First-principles data

1. reaction Mo((CH3)3CN)2Cl2* → Mo((CH3)3CN)Cl2* + (CH3)3CN* on Mo(110) precovered with 9.1 CO per nm², 1.75 nm² cell: harmonic transition-state theory on optB88-vdW//rev-vdW-DF2 (remark: the same calculation in rev-vdW-DF2 missed its lab check on clean surfaces' barriers; the surface itself rearranges; the layer rearranges into a higher form than its reference, and a lower one may exist; it may split as it lands; a ligand has nearly left the adsorbed molecule; the barrier may be far too high, as the path may not begin at the reactant's lowest pose; only an estimate, as no saddle converged; may be too fast, as any rise to the separated fragments isn't counted) log10 k$_{fwd}$ (s⁻¹) at 200 °C -2.6, log10 k$_{fwd}$ (s⁻¹) at 300 °C 0.4, log10 k$_{fwd}$ (s⁻¹) at 400 °C 2.5
2. C2(ads) → 2 C(ads) on Ni$_2$Al$_3$(10-11) (Al termination): harmonic transition-state theory on RPBE//rev-vdW-DF2 (remark: the saddle has no imaginary mode on a rigid slab; a much lower path may exist) log10 k$_{fwd}$ (s⁻¹) at 200 °C -10.2, log10 k$_{fwd}$ (s⁻¹) at 300 °C -6.2, log10 k$_{fwd}$ (s⁻¹) at 400 °C -3.4, log10 k$_b$ (s⁻¹ per site, unit coverages) at 300 °C -17.0
3. dmap release from adsorbed SiCl$_3$OCH(CH$_2$N(CH$_3$)$_2$)(CH$_3$) to give adsorbed dmap and adsorbed SiCl$_3$ on Ni/Si-terminated NiSi(010) (axes b < a < c), dmap: 1-dimethylamino-2-propoxide: harmonic transition-state theory on RPBE//rev-vdW-DF2 (remark: the surface itself rearranges; it probably has a faster way to split; may include a sideways shift of the top layer, which this method favours; only an estimate, as no saddle converged) log10 k$_{fwd}$ (s⁻¹) at 200 °C -2.7, log10 k$_{fwd}$ (s⁻¹) at 300 °C -0.1, log10 k$_{fwd}$ (s⁻¹) at 400 °C 1.7, log10 k$_b$ (s⁻¹ per site, unit coverages) at 300 °C -1.5
4. decomposition of surface-bound CH$_3$NCH$_2$ to surface-bound CH$_3$NCH and hydrogen adatom on Ni(111): harmonic transition-state theory on RPBE//rev-vdW-DF2 log10 k$_{fwd}$ (s⁻¹) at 200 °C 10.9, log10 k$_{fwd}$ (s⁻¹) at 300 °C 11.3, log10 k$_{fwd}$ (s⁻¹) at 400 °C 11.6, log10 k$_b$ (s⁻¹ per site, unit coverages) at 300 °C 7.0, log10 of the reactive sticking probability at 300 °C -4.5
5. reaction Al(N(CH3)2)3* → Al(N(CH3)2)2* + N(CH3)2* on Al/Ni-terminated NiAl(110) precovered with 2.4 dmap per nm², 1.64 nm² cell, dmap: 1-dimethylamino-2-propoxide: harmonic transition-state theory on RPBE//rev-vdW-DF2 (remark: the surface itself rearranges; the layer rearranges into a higher form than its reference, and a lower one may exist; the layer has a lower arrangement that the search missed; may be too fast, as any rise to the separated fragments isn't counted; the reactant is unbound in this method, so this means little) log10 k$_{fwd}$ (s⁻¹) at 200 °C 6.0, log10 k$_{fwd}$ (s⁻¹) at 300 °C 7.3, log10 k$_{fwd}$ (s⁻¹) at 400 °C 8.2
6. iodine transfer from SiClI* to the Sc/Si-terminated ScSi(010) surface (c < a < b axis convention) to give SiCl* and I*: harmonic transition-state theory on r²SCAN+rVV10//rev-vdW-DF2 (remark: the same calculation in rev-vdW-DF2 missed its lab check on barriers) log10 k$_{fwd}$ (s⁻¹) at 200 °C 9.8, log10 k$_{fwd}$ (s⁻¹) at 300 °C 10.4, log10 k$_{fwd}$ (s⁻¹) at 400 °C 10.7
7. cleavage of RuCl4* into RuCl3* and Cl* on CsCl-structured RuSi(110) with Ru/Si termination and 4.1 preadsorbed I per nm², 0.97 nm² surface supercell: harmonic transition-state theory on rev-vdW-DF2 (remark: this method missed its lab check on clean surfaces' barriers; the layer rearranges into a higher form than its reference, and a lower one may exist; an adsorbed state may be short-lived; the saddle has no imaginary mode on a rigid slab; may be too fast, as any rise to the separated fragments isn't counted) log10 k$_{fwd}$ (s⁻¹) at 200 °C 6.5, log10 k$_{fwd}$ (s⁻¹) at 300 °C 7.6, log10 k$_{fwd}$ (s⁻¹) at 400 °C 8.3
8. CHNH* → HCN* + H*, Al/Cu-terminated θ-CuAl$_2$(101): harmonic transition-state theory on r²SCAN+rVV10//rev-vdW-DF2 (remark: the same calculation in rev-vdW-DF2 missed its lab check on barriers) log10 k$_{fwd}$ (s⁻¹) at 200 °C 0.3, log10 k$_{fwd}$ (s⁻¹) at 300 °C 2.6, log10 k$_{fwd}$ (s⁻¹) at 400 °C 4.2, log10 k$_b$ (s⁻¹ per site, unit coverages) at 300 °C 2.6
9. the reaction RuO(OH)* → RuO* + OH* on Al/Ru-terminated RuAl(110): harmonic transition-state theory on rev-vdW-DF2 (remark: this method missed its lab check on barriers) log10 k$_{fwd}$ (s⁻¹) at 200 °C 6.7, log10 k$_{fwd}$ (s⁻¹) at 300 °C 7.8, log10 k$_{fwd}$ (s⁻¹) at 400 °C 8.6, log10 k$_b$ (s⁻¹ per site, unit coverages) at 300 °C 8.4
10. Ir(acac)(CO)$_2$(ads) → Ir(CH$_3$C(O)CC(CH$_3$)O)(CO)$_2$(ads) + H(ads) on Ir(211) at a preadsorbed NH coverage of 7.7 nm⁻², 1.82 nm² cell, acac: acetylacetonate: harmonic transition-state theory on rev-vdW-DF2 (remark: this method missed its lab check on clean surfaces' barriers; it may split as it lands; the barrier may be far too high, as the path may not begin at the reactant's lowest pose; may be too fast, as any rise to the separated fragments isn't counted) log10 k$_{fwd}$ (s⁻¹) at 200 °C 7.6, log10 k$_{fwd}$ (s⁻¹) at 300 °C 8.8, log10 k$_{fwd}$ (s⁻¹) at 400 °C 9.6
11. the reaction cyclo[C(CH3)CH2CH2CH2CH]* → cyclo[C(CH3)CH2CH2CHCH]* + H* on Hf/N-terminated HfN(100): harmonic transition-state theory on optB88-vdW//rev-vdW-DF2 (remark: the same calculation in rev-vdW-DF2 missed its lab check on barriers) log10 k$_{fwd}$ (s⁻¹) at 200 °C 5.5, log10 k$_{fwd}$ (s⁻¹) at 300 °C 6.8, log10 k$_{fwd}$ (s⁻¹) at 400 °C 7.8, log10 k$_b$ (s⁻¹ per site, unit coverages) at 300 °C 3.2, log10 of the reactive sticking probability at 300 °C -0.3
12. the reaction SiH2Cl2* → SiH2Cl* + Cl* on Si-terminated NiSi2(111) precovered with 8.7 Cl per nm², 1.15 nm² cell: harmonic transition-state theory on rev-vdW-DF2 (remark: this method missed its lab check on clean surfaces' barriers; the surface itself rearranges; the barrier may be too high, as the path starts above the reactants' lowest state; the layer rearranges into a higher form than its reference, and a lower one may exist) log10 k$_{fwd}$ (s⁻¹) at 200 °C -21.1, log10 k$_{fwd}$ (s⁻¹) at 300 °C -15.5, log10 k$_{fwd}$ (s⁻¹) at 400 °C -11.5
13. decomposition of surface-bound PFO to surface-bound PO and fluorine adatom on Rh(100): harmonic transition-state theory on optB88-vdW//rev-vdW-DF2 (remark: the same calculation in rev-vdW-DF2 missed its lab check on barriers) log10 k$_{fwd}$ (s⁻¹) at 200 °C 3.2, log10 k$_{fwd}$ (s⁻¹) at 300 °C 5.0, log10 k$_{fwd}$ (s⁻¹) at 400 °C 6.3, log10 k$_b$ (s⁻¹ per site, unit coverages) at 300 °C 4.6
14. reaction Mo(N(CH3)2)4* → Mo(CH3NCH2)(N(CH3)2)3* + H* on Si-terminated tetragonal MoSi2(112) precovered with 4.8 CH3 per nm², 1.65 nm² cell: harmonic transition-state theory on optB88-vdW//rev-vdW-DF2 (remark: the same calculation in rev-vdW-DF2 missed its lab check on clean surfaces' barriers; the barrier may be too high, as the path starts above the reactants' lowest state; may be too fast, as any rise to the separated fragments isn't counted) log10 k$_{fwd}$ (s⁻¹) at 200 °C -8.9, log10 k$_{fwd}$ (s⁻¹) at 300 °C -5.4, log10 k$_{fwd}$ (s⁻¹) at 400 °C -3.0, log10 of the unblocked reaction probability per gas-surface encounter at 300 °C (no blocking by the layer) -16.1
15. dissociation of SiClF* into SiF* and Cl* on the Si-terminated HfSi(210) surface (lattice parameters b < c < a): harmonic transition-state theory on rev-vdW-DF2 (remark: this method missed its lab check on barriers) log10 k$_{fwd}$ (s⁻¹) at 200 °C 10.8, log10 k$_{fwd}$ (s⁻¹) at 300 °C 11.2, log10 k$_{fwd}$ (s⁻¹) at 400 °C 11.4, log10 k$_b$ (s⁻¹ per site, unit coverages) at 300 °C 10.3
16. decomposition of surface-bound CH$_3$NH to surface-bound CH$_2$NH and hydrogen adatom on Pt(111): harmonic transition-state theory on r²SCAN+rVV10//rev-vdW-DF2 (remark: the same calculation in rev-vdW-DF2 missed its lab check on barriers) log10 k$_{fwd}$ (s⁻¹) at 200 °C 7.6, log10 k$_{fwd}$ (s⁻¹) at 300 °C 8.6, log10 k$_{fwd}$ (s⁻¹) at 400 °C 9.3, log10 k$_b$ (s⁻¹ per site, unit coverages) at 300 °C 4.5